Calculated properties

We ran r2SCAN meta-GGA on Cu4CdZnSn2S8 [P-42m] and found that its density is 4.69 g/cm³, its energy above the convex hull of competing phases is 10 meV/atom and its E_coh is 3.56 eV per atom.

When the Li-Au-Ga compound Li2AuGa [#216] is calculated with r2SCAN meta-GGA, the density is 7.93 g/cm³, the energy above the convex hull of competing phases is -27 meV/atom, the E_coh is 2.88 eV per atom and the electronic density of states at the Fermi level N(E_F) is 0.28 per eV per atom.

When Ce2PH4 [#166] is calculated with r2SCAN+D4, the density is 5.67 g/cm³, the energy above the convex hull of competing phases is 32 meV/atom and the electronic density of states at the Fermi level N(E_F) is 0.76 per eV per atom.

When the Y-Cu-Ga compound Y3Cu2Ga9 [#71] is calculated with r2SCAN meta-GGA, the density is 6.81 g/cm³, the energy above the convex hull of competing phases is 18 meV/atom, the E_coh is 3.80 eV per atom and the electronic density of states at the Fermi level N(E_F) is 0.37 per eV per atom.

When LuCuO3 (lutetium copper oxide) [#62] is calculated with r2SCAN+U, the density is 8.76 g/cm³ and the energy above the convex hull of competing phases is 72 meV/atom.

We ran r2SCAN meta-GGA on BaZnGeSe4 [Ama2] and found that its density is 4.78 g/cm³, its energy above the convex hull of competing phases is -8 meV/atom and its E_coh is 3.62 eV per atom. Measurements on BaZnGeSe4 (Ama2) find a density of 4.897 g/cm³ (orthorhombic, from X-ray cell).

We ran r2SCAN meta-GGA on the Mg-Ru-Sn compound MgRuSn4 [#140] and found that its density is 7.66 g/cm³, its energy above the convex hull of competing phases is -21 meV/atom, its E_coh is 3.65 eV per atom and its electronic density of states at the Fermi level N(E_F) is 0.22 per eV per atom.

We ran r2SCAN+rVV10 on Hg2CdSeS2 [#36] and found that its density is 6.86 g/cm³, its energy above the convex hull of competing phases is 43 meV/atom and its E_coh is 2.33 eV per atom.

We ran r2SCAN meta-GGA on Mn2GeO6 [P-31m] and found that its density is 5.71 g/cm³, its energy above the convex hull of competing phases is 75 meV/atom and its E_coh is 4.91 eV per atom.

When Ti3Ta2B6 (titanium tantalum boride) [#65] is calculated with r2SCAN meta-GGA, the density is 8.41 g/cm³, the energy above the convex hull of competing phases is 2 meV/atom, the E_coh is 7.07 eV per atom and the electronic density of states at the Fermi level N(E_F) is 0.28 per eV per atom.

When MgWF6 [R-3] is calculated with r2SCAN meta-GGA, the density is 5.01 g/cm³, the energy above the convex hull of competing phases is 60 meV/atom and the E_coh is 4.92 eV per atom.

We ran r2SCAN+rVV10 on the Ni-Bi compound Ni2Bi3 [#167] and found that its density is 11.31 g/cm³, its energy above the convex hull of competing phases is 26 meV/atom, its E_coh is 3.45 eV per atom and its electronic density of states at the Fermi level N(E_F) is 0.54 per eV per atom.

When MgBe2Te3 (magnesium beryllium telluride) [#9] is calculated with r2SCAN+rVV10, the density is 4.57 g/cm³, the energy above the convex hull of competing phases is 45 meV/atom and the E_coh is 3.46 eV per atom.

We ran r2SCAN meta-GGA on Sc3Ni8Au [R3m] and found that its density is 8.43 g/cm³, its energy above the convex hull of competing phases is -12 meV/atom, its E_coh is 4.85 eV per atom and its electronic density of states at the Fermi level N(E_F) is 0.67 per eV per atom.

We ran r2SCAN+rVV10 on Dy4SnTe3 (dysprosium tin telluride) [#166] and found that its density is 8.25 g/cm³, its energy above the convex hull of competing phases is 42 meV/atom and its electronic density of states at the Fermi level N(E_F) is 0.34 per eV per atom.

We ran r2SCAN meta-GGA on Sr3Sc(BO3)3 [R-3] and found that its density is 4.13 g/cm³, its energy above the convex hull of competing phases is -22 meV/atom and its E_coh is 6.53 eV per atom.

When LaMg12 [I4/mmm] is calculated with r2SCAN meta-GGA, the density is 2.27 g/cm³, the energy above the convex hull of competing phases is -2 meV/atom, the E_coh is 1.95 eV per atom and the electronic density of states at the Fermi level N(E_F) is 0.37 per eV per atom.

When the Sm-Zn compound SmZn2 [#74] is calculated with r2SCAN meta-GGA, the density is 7.56 g/cm³, the energy above the convex hull of competing phases is -45 meV/atom and the electronic density of states at the Fermi level N(E_F) is 0.77 per eV per atom.

When Bi3OS3 [#176] is calculated with r2SCAN+rVV10, the density is 6.86 g/cm³, the energy above the convex hull of competing phases is 139 meV/atom, the E_coh is 3.32 eV per atom and the electronic density of states at the Fermi level N(E_F) is 0.22 per eV per atom.

When Sr3Al2As4 (strontium aluminum arsenide) [#15] is calculated with r2SCAN meta-GGA, the density is 4.21 g/cm³, the energy above the convex hull of competing phases is -39 meV/atom and the E_coh is 3.84 eV per atom. Experimentally, Sr3Al2As4 (C2/c) has a density of 4.259 g/cm³ (monoclinic, 200 K, from X-ray cell).

When Rb4CuSi2O7 [#2] is calculated with r2SCAN+U, the density is 3.68 g/cm³ and the energy above the convex hull of competing phases is -2 meV/atom.

We ran r2SCAN meta-GGA on Ta3GaC (tantalum gallium carbide) [#63] and found that its density is 14.23 g/cm³, its energy above the convex hull of competing phases is 4 meV/atom, its E_coh is 7.42 eV per atom and its electronic density of states at the Fermi level N(E_F) is 0.38 per eV per atom.

When PtRhTe3 (platinum rhodium telluride) [#166] is calculated with r2SCAN+rVV10, the density is 9.60 g/cm³, the energy above the convex hull of competing phases is 30 meV/atom, the E_coh is 4.30 eV per atom and the electronic density of states at the Fermi level N(E_F) is 0.51 per eV per atom.

We ran r2SCAN meta-GGA on ScHf4N4 [I4/m] and found that its density is 11.68 g/cm³, its energy above the convex hull of competing phases is 73 meV/atom, its E_coh is 7.21 eV per atom and its electronic density of states at the Fermi level N(E_F) is 0.32 per eV per atom.